Task: estimate the ωB97M-V/SMD//B3LYP-D4 with no outer waters result for [Ba(NO3)(H2O)8]+ in aqueous media (distorted capped square antiprismatic, singlet, ligand bound by 1 O; ligand, in any protonation state: nitrate).
Answer: IAO charge on Ba 1.82 e, q_IAO(NO3 ligand) -0.89 e, average IAO charge per water ligand 0.01 e and charge of the most positive hydrogen atom in the intrinsic atomic orbital basis 0.423 e